First-principles data

NbO<sub>6</sub>Sr<sub>2</sub>Ti in P4/mmm | PBEsol+U | density of states within about 0.4 eV of the Fermi level 0.222 states/eV per atom
GaInSb<sub>2</sub> in Cm | r2SCAN+rVV10 | density of states within about 0.4 eV of the Fermi level 0.364 states/eV per atom
N<sub>2</sub>NbTa in P-6 | PBE | density of states within about 0.4 eV of the Fermi level 0.118 states/eV per atom
D03-ordered triiron aluminide, In<sub>Al</sub> center, substituted fraction x = 1/8 | LDA (remark: doubtful: the average over energy may be far from the value at the Fermi level itself, and can even change the other way) | density of states within about 0.4 eV of the Fermi level 1.138 states/eV per atom | spin polarisation near the Fermi level -10.36 %
C40 niobium disilicide in P6<sub>2</sub>22 | PBEsol | density of states within about 0.4 eV of the Fermi level 0.328 states/eV per atom
hexagonal pentatantalum trisilicide | PBE | density of states within about 0.4 eV of the Fermi level 0.629 states/eV per atom
Zr2CSn MAX phase in P63/mmc, neutral C interstitial, 32-atom cell | r²SCAN | density of states within about 0.4 eV of the Fermi level 0.353 states/eV per atom
MoNbS<sub>2</sub>Se<sub>2</sub> in P-6m2, Mo<sub>Se</sub><sup>0</sup> center, cell size N<sub>atoms</sub> = 24 | GFN1-xTB (tight binding) (remark: doubtful: it relaxed to a cell whose proportions differ from the given one's by over 8%) | density of states within about 0.4 eV of the Fermi level 0.651 states/eV per atom
Zr2Ti3 in Cm, neutral Zr vacancy (next to 6 Ti and 6 Zr), 30-atom cell | PBEsol | density of states within about 0.4 eV of the Fermi level 1.350 states/eV per atom
ScTe<sub>10</sub>V in Amm2 | PBE+D3(BJ) | density of states within about 0.4 eV of the Fermi level 0.357 states/eV per atom | spin polarisation near the Fermi level 25.55 % | largest spin moment on one atom 1.080 μB
Si<sub>5</sub>Sn<sub>3</sub> in Cm | PBE | density of states within about 0.4 eV of the Fermi level 0.206 states/eV per atom
GeSiSn in P3m1, V<sub>Si</sub><sup>0</sup> center (next to 3 Si and 1 Sn), cell size N<sub>atoms</sub> = 24 | LDA | density of states within about 0.4 eV of the Fermi level 0.268 states/eV per atom